Within r2SCAN with HSE06 band edges, P on In's site in ZnInGaO4 (space group R3m) (remark: a further charge may be stable) is found to have a highest stable charge of 2 e and a lowest stable charge of 0.00 e.

A V_O-Sn_Si pair in alpha-quartz silicon dioxide (total spin moment of 1 μB in the -1 charge state and 0 μB in the -2 charge state) was studied in HSE06 (remark: the same atoms are lower as another defect; such values missed their lab check), where its relaxation energy (charge -1, from the geometry of charge -2) equals 1.29 eV, its Huang Rhys factor (charge -1, from the geometry of charge -2) equals 47, its effective phonon energy (charge -1, along the -1/-2 configuration coordinate) equals 22 meV, its relaxation energy (charge -2, from the geometry of charge -1) equals 1.33 eV, its Huang Rhys factor (charge -2, from the geometry of charge -1) equals 45 and its effective phonon energy (charge -2, along the -1/-2 configuration coordinate) equals 24 meV.

the ZrO⁺ + OH + 2e⁻ channel in electron ionization of gas-phase ZrO(OH) was studied in PBE0-D3(BJ)//ωB97X-D3(BJ) (remark: not checked against measurements), where its thermochemical threshold energy at 0 K equals 11.83 eV.

An In atom (bonded to 5 O; 2.83 Å from the defect) at an O vacancy holding two H (charge +2; as one H on metal and a hydroxyl; the missing O was bonded to 2 In, 1 Ga and 1 Zn; nearest metals Ga at 1.8 Å, In at 2.2 Å, Zn at 2.5 Å, In at 2.5 Å and In at 3.6 Å) in a-In–Ga–Zn–O with cation ratio In:Ga:Zn = 2:3:1 was studied in LAK on r2SCAN geometries (remark: such values missed their lab check, which had only other elements; a learned potential made the glass), where its quadrupole coupling C_Q of ¹¹⁵In equals 284 MHz.

Within ωB97M-V//ωB97X-D3(BJ), the gas-phase dissociation HfCl3(OPh)⁻ → HfCl3 + OPh⁻ (remark: not checked against measurements) is found to have a dissociation energy at 0 K of 3.33 eV.

Within ωB97M-V//ωB97X-D3(BJ), gaseous MgH(NMe2) (name: (dimethylamido)hydridomagnesium) is found to have a N 2p share of the orbital emptied by vertical ionization of 77 %, a H 1s share of the orbital emptied by vertical ionization of 18 % and a root-mean-square radius of the orbital emptied by vertical ionization of 1.5 Å.

Within r2SCAN, amorphous indium-scandium oxide with a cation ratio of In:Sc = 5:1 (remark: a learned potential made the glass; not checked against measurements) is found to have a mean Bader charge of In of 1.93 e, a mean Bader charge of Sc of 2.10 e and a mean Bader charge of O of -1.30 e.

Within DD-r2SCAN, the point defect Y_Si in silicon (total spin moment of 1 μB in the 0 charge state and 0 μB in the -1 charge state) (remark: from an extrapolated curve; such barriers missed their lab check, and real ones can be far lower) is found to have a classical capture barrier from the configuration-coordinate curves (electron capture at charge 0) of 0.50 eV.

the reaction Co(iPr-amd)* → Co(CH3CH(CH2)NC(CH3)NCH(CH3)CH3)* + H* on Co/Si-terminated CoSi(100) (iPr-amd: N,N'-diisopropylacetamidinate) was studied in optB88-vdW//rev-vdW-DF2 (remark: this method puts whole depositions too far uphill), where its reaction energy (each species adsorbed separately) equals 0.10 eV.

Within LDA, a 4-layer stack of H-MoTe2 in AbA BcB AbA BcB stacking (stacking order: bottom → top, anions: uppercase, applied field: D/ε0 out of plane, positive direction: up, geometry: fixed, step: top vacuum − bottom vacuum, bare field drop: excluded) (remark: not checked against measurements) is found to have an electrostatic potential step at 2 V/nm of 4997.0 mV.

Within HSE06 on r2SCAN+rVV10 geometries, HfO₂:(Ta,N) in the polar Pca2₁ phase, 3.12% cation-site Ta and 1.56% anion-site N (no applied stress, Hf₃₁TaO₆₃N quasirandom supercell (one configuration), homogeneous reversal via polar-spacer layer interchange) (remark: not checked against measurements; may be too low, as this method's own top may lie elsewhere; another path to the same state is lower) is found to have a switching barrier of 45.9 meV per formula unit.

SrPt₅ (space group P6/mmm, no. 191) (cell and coordinates from the r²SCAN meta-GGA) was studied in HSE06 + Boltzmann transport with a constant mean free path (remark: not checked against measurements), where its transverse orbital magnetoresistance Δρ/ρ (averaged over three axes, with field times mean free path at 100 T nm) equals 2.5 %, its transverse orbital magnetoresistance Δρ/ρ (averaged over three axes, with field times mean free path at 1000 T nm) equals 50 %, its longitudinal orbital magnetoresistance Δρ/ρ (averaged over three axes, with field times mean free path at 100 T nm) equals 1.0 % and its longitudinal orbital magnetoresistance Δρ/ρ (averaged over three axes, with field times mean free path at 1000 T nm) equals 12 %.

A V_Si-V_C pair in β-silicon carbide (energetically preferred configuration in each charge state) was studied in r2SCAN (remark: not checked against measurements), where its lowest principal value of the elastic dipole (positive if it expands the crystal) (charge -1, Fermi level at the valence band top) equals -7.2 eV, its middle principal value of the elastic dipole (positive if it expands the crystal) (charge -1, Fermi level at the valence band top) equals 1.2 eV and its highest principal value of the elastic dipole (positive if it expands the crystal) (charge -1, Fermi level at the valence band top) equals 1.4 eV.

The etch step *AlBr + *Br → AlBr2(g) (the Al is an adatom, and takes Br from the terrace) on NiAl(110) with a terrace Br coverage of 4.3 nm⁻² (surface area of 0.92 nm² per cell) was studied in r2SCAN+rVV10 (remark: the open-shell product is less sure), where its zero-point correction to the reaction energy (to the separated products) equals -0.04 eV.

Within scalar-relativistic Hartree-Fock, the isolated neutral Na–Ar diatomic system (lowest-energy electronic solution found, head-on encounter, energy as ECM) (remark: not checked against measurements) is found to have a distance of closest approach (at 1000 eV) of 0.3943 Å and a distance of closest approach (at 3000 eV) of 0.2388 Å.

the gas-phase dissociative electron attachment e⁻ + Sr(C5Me5) → Sr + C5Me5⁻ was studied in PBE0-D3(BJ)//ωB97X-D3(BJ) (remark: not checked against measurements), where its thermochemical threshold energy at 0 K equals 1.44 eV.

CHNH₂(a) → CNH₂(a) + H(a) on the Co(0001) facet was studied in r2SCAN+rVV10//rev-vdW-DF2 (remark: not checked against measurements), where its reaction energy (each species adsorbed separately) equals -0.46 eV.

the gas-phase dissociative electron attachment e⁻ + HfCp(OH) → Hf(OH)⁻ + Cp was studied in CCSD(T)//ωB97X-D3(BJ) (remark: not checked against measurements), where its thermochemical threshold energy at 0 K equals 4.32 eV.

the reaction Ru(acac)2(CO)* → Ru(acac)(CO)* + acac* on Ru(10-15) (acac: acetylacetonate) was studied in harmonic transition-state theory on optB88-vdW//rev-vdW-DF2 (remark: the same calculation in rev-vdW-DF2 missed its lab check on barriers; the barrier may be far too high, as the path may not begin at the reactant's lowest pose; no saddle, and the path may rise further), where its log10 of the forward rate constant in s⁻¹ (200 °C) equals 8.0, its log10 of the forward rate constant in s⁻¹ (300 °C) equals 8.6, its log10 of the forward rate constant in s⁻¹ (400 °C) equals 9.1 and its log10 of the backward rate constant in s⁻¹ (300 °C, per site at unit coverages) equals 2.1.

Cl substituting for Sc at the Σ5 (210)[001] symmetric tilt grain boundary in L12 Al3Sc (one solute atom per 1.12 nm²) was studied in r2SCAN (remark: not checked against measurements; the solute relaxes over 1 Å off that site), where its segregation energy from a substitutional site in bulk Al3Sc (negative if bound) (most stable site) equals -1.32 eV.

Within ωB97X-D3(BJ), the gas-phase reaction Si(CH3)3(N(CH3)2) + HOSiH2OSiH2OH → Si(CH3)3(OSiH2OSiH2OH) + HN(CH3)2 (second reactant: a molecular model of a pair of neighbouring silanols; surface modeled: silica) is found to have a Si-N distance (reacting bond in the first reactant) of 1.74 Å, a Si-N Mayer bond order (reacting bond in the first reactant) of 1.07, a Hirshfeld charge on the Si in the first reactant of 0.41 e, a H-O distance (shorter reacting bond in the second reactant) of 0.96 Å, a H-O Mayer bond order (shorter reacting bond in the second reactant) of 0.94 and a H-O distance (longer reacting bond in the second reactant) of 0.97 Å.

Within r2SCAN+rVV10//rev-vdW-DF2, CCH₂CHC adsorbed on Ir(211) already carrying 3.7 O adatoms per square nanometre (in-plane cell area 1.09 nm²) (remark: the same calculation in rev-vdW-DF2 missed its lab check on clean surfaces) is found to have a formation energy (against CH4(g) and H2(g)) of 4.19 eV and a change in adsorption energy from the clean surface (positive if weaker) of 0.68 eV.

The reaction O-H* + MoCl5 → O-MoCl4* + HCl at a full inhibitor layer of butanethiol (bound by BuSH + OH* → C4H9S* + H2O; 3.3 per nm²) on amorphous HfO₂ with 6.7 OH/nm² (A = 1.19 nm² per cell) was studied in rev-vdW-DF2//r2SCAN+rVV10 (remark: not checked against measurements; from a constrained structure, not a true saddle; one patch of a glass that a learned potential made; the products lie above the transition state), where its transition-state energy (relative to the separated reactants) equals 0.18 eV and its shift of the transition-state energy by the inhibitor (inhibited less uninhibited surface, each at its best site) equals 1.81 eV.

The reaction Ru(tmm)(CO)3 → Ru(CO)3* + tmm* (Ru(tmm)(CO)3 = tricarbonyl(trimethylenemethane)ruthenium) on bare W(110) (1.13 nm² cell) was studied in r2SCAN+rVV10 (remark: this method missed its lab check on barriers; a higher saddle may lie on the way), where its transition-state energy (relative to the separated reactants) equals -5.03 eV.

A Zn atom (neighbours O at 1.93, 1.97, 2.00 and 2.13 Å; nearest metal Zn at 3.00 Å; 4.0 Å from the defect) at interstitial H (charge 0; as H on metal; nearest metals Zn at 1.7 Å, In at 2.1 Å, In at 3.0 Å, In at 3.1 Å and In at 3.2 Å) in amorphous InZnO_x (In/Zn = 5/1) was studied in LAK on r2SCAN geometries (remark: a learned potential made the glass; the structure isn't a minimum in HSE06; the isotropic part lacks core polarization; this form is never the stable one in HSE06), where its isotropic ⁶⁷Zn hyperfine coupling equals -10.7 MHz, its principal ⁶⁷Zn hyperfine value (smallest in size) equals -4.6 MHz, its principal ⁶⁷Zn hyperfine value (middle in size) equals -13.1 MHz and its principal ⁶⁷Zn hyperfine value (largest in size) equals -14.4 MHz.

the gas-phase reaction AlCl2 → AlCl + Cl was studied in ωB97M-V//PBE0-D3(BJ) (remark: not checked against measurements), where its bond dissociation enthalpy at 298 K equals 278.8 kJ/mol, its Gibbs energy of reaction at 298 K and 1 bar equals 248 kJ/mol, its Gibbs energy of reaction at 500 K and 1 bar equals 227 kJ/mol and its Gibbs energy of reaction at 700 K and 1 bar equals 205 kJ/mol.

Within PBEsol on r2SCAN+rVV10 geometries, an anatase cell of 8 TiO₂ units with 4 Al and 4 Ta occupying Ti positions (lowest-energy arrangement identified, zero stress, space group P2/c, ideal anatase cell setting with a ≤ b) (remark: not checked against measurements) is found to have a mean Born effective charge of Al along a of 3.74 e, a mean Born effective charge of Al along b of 3.74 e, a mean Born effective charge of Al along c of 3.32 e, a mean Born effective charge of Ta along a of 5.47 e, a mean Born effective charge of Ta along b of 5.47 e and a mean Born effective charge of Ta along c of 5.81 e.

Within PBE0-D3(BJ), gaseous [ZnMe(OH)]2 is found to have a Zn-C distance (centre to ligand) of 1.931 Å, a Zn-O distance (centre to ligand) of 1.942 Å, an intrinsic atomic orbital charge on the central Zn of 1.34 e, a Bader charge on the central Zn of 1.07 e and a distance between the two central atoms of 3.005 Å.

interstitial O in amorphous Ga-Zn oxide (Ga:Zn = 5:1) (at a site where it rests at charge 0 as a peroxide ion, with O bonded to Ga at 1.84 Å, and O bonded to Ga at 1.87 Å, Ga at 1.93 Å) was studied in HSE06 (remark: a learned potential made the glass; not checked against measurements, and a related check on crystals missed; the RPA puts such levels lower in energy; one site in one model), where its transition level below conduction band (0/-2) equals 1.65 eV.

Within B2GP-PLYP-D3(BJ)//ωB97X-D3(BJ), the gas-phase dissociative electron attachment e⁻ + BMeCl → BCl + CH3⁻ (remark: not checked against measurements) is found to have a thermochemical threshold energy at 0 K of 2.87 eV.

A Zn atom (bonded to 5 O; 2.46 Å from the defect) at interstitial H (charge +1; as a hydroxyl; nearest metals Ga at 2.3 Å, Zn at 2.5 Å, In at 2.5 Å, Ga at 2.6 Å and Zn at 2.9 Å) in a-In–Ga–Zn–O with cation ratio In:Ga:Zn = 2:1:2 was studied in r2SCAN (remark: such values missed their lab check; a learned potential made the glass), where its quadrupole coupling C_Q of ⁶⁷Zn equals 18.9 MHz and its field-gradient asymmetry η equals 0.43.

antipolar orthorhombic (Pbca) HfO2 with Sr on 3.12% of the cation sites and compensating vacancies on 1.56% of the O sites (clamped to the polar phase's (001) plane at -1% biaxial strain, in its own lowest orientation, one quasi-random Hf31SrO63 cell) was studied in PBEsol (remark: not checked against measurements), where its energy relative to the polar Pca21 film equals -20.8 meV per formula unit.